According to r2SCAN+rVV10, the (131) Zr3CuO surface (No. 63) has a surface energy γ of 2.07 J m⁻².
According to a search for surface states (r2SCAN), Ca3Ga4O9 (No. 2) has a computed energy range of the band gap covered by surface states of 0.27 eV, a computed extent of occupied surface states into the band gap of 0.27 eV and a computed extent of unoccupied surface states into the band gap of 0.00 eV.
At the r2SCAN level, Sc2SnTe4 (No. 166) shows a V/N of 31.8 A^3/atom.
At the r2SCAN level, TaPt4 (I4/m) shows a formation energy from the elements of -0.60 eV atom⁻¹.
According to r2SCAN+rVV10, Ba5Tl2I2 (No. 64) has a formation energy from the elements of -1.01 eV atom⁻¹.
According to QSGW with the vertex, LaAl3O6 (C2/c) has an E_g (QSGW with vertex corrections) of 8.14 eV and a vertex-corrected QSGW direct band gap of 8.22 eV.
At the r2SCAN level, Mg2CrGa3 (Cmcm) shows a V/N of 17.2 A^3/atom.
According to r2SCAN, HfPt2Ag (No. 59) has a net magnetic moment μ of 0.00 μB/atom.
According to HSE06, Pb2ZrTiO6 (No. 107) has a net magnetic moment μ of 0.00 μB/atom.
According to r2SCAN, ScNi3 (No. 221) has a computed bandgap energy of 0.00 eV.
At the r2SCAN level, RbTbO2 (No. 166) shows a density of 6.63 g/cc and an E_hull (compound itself excluded from the hull) of -111 meV/atom.
At the the study of a defect (r2SCAN, against HSE06's band edges) level, interstitial Na in AgZn3InS5 (P1) shows an energy of formation of the defect with the Fermi energy at the gap centre, in the growth limit that favours it of 1.18 eV and a ΔE_f of the interstitial (E_F at mid-gap, μ of the pure element) of -0.94 eV.
According to r2SCAN+rVV10, the (11-20) LaNbGe3 surface (No. 194) has a work function φ of 4.40 eV.
At the a search for surface states (r2SCAN) level, ZnBeGe2N4 (No. 7) (remark: may differ on a face or cut of like energy) shows a surface band gap (semilocal DFT) of 2.67 eV.
At the r2SCANh level, ZnMnGeO4 (No. 62) shows a maximum magnetic moment on an individual atom of 4.22 Bohr magnetons, a net magnetization of 0.00 T and a lowest energy among non-FM spin configurations, referenced to FM of -18 meV per magnetic atom.
According to r2SCAN, the (010) TbMgNi surface (No. 63) (remark: on (010), next to Mg) has an energy barrier for dissociating gaseous CH4 on the surface (r²SCAN) of 1.823 eV and a r²SCAN transition state energy for dissociative chemisorption of CH4 of 1.82 eV.